According to r2SCAN, an In atom (bonded to 5 O and 1 H; to 6 O without the defect; 1.99 Å from the defect) at an O vacancy holding two H (charge +2; as one H on metal and a hydroxyl; the missing O was bonded to 3 In and 1 Zn; nearest metals In at 2.1 Å, In at 2.2 Å, Zn at 2.7 Å, In at 2.7 Å and Zn at 2.9 Å) in amorphous In-Ga-Zn oxide (In:Ga:Zn = 3:1:1) (remark: not checked against measurements; a learned potential made the glass; without the cell's charged background, about 0.2 eV higher per unit of positive charge; with the core hole its sign may differ) has an initial-state In 1s core-level binding energy shift relative to the In average in the defect-free film of 0.25 eV and an In 1s binding energy shift without final-state effects, relative to the same atom in the absence of the defect of 0.20 eV. At the r2SCAN level, an In atom (bonded to 6 O; 3.91 Å from the defect) at an O vacancy holding two H (charge 0; as two H on metals; the missing O was bonded to 2 In and 1 Ga; nearest metals Ga at 1.9 Å, In at 2.0 Å, In at 2.1 Å, In at 3.4 Å and In at 3.8 Å) in amorphous In-Ga oxide (In:Ga = 2:1) (remark: not checked against measurements; a learned potential made the glass; the structure isn't a minimum in HSE06; includes a lasting rearrangement of the glass; with the core hole its sign may differ) shows an initial-state In 1s core-level binding energy shift relative to the In average in the defect-free film of -0.20 eV and an In 1s binding energy shift without final-state effects, relative to the same atom in the absence of the defect of -0.21 eV.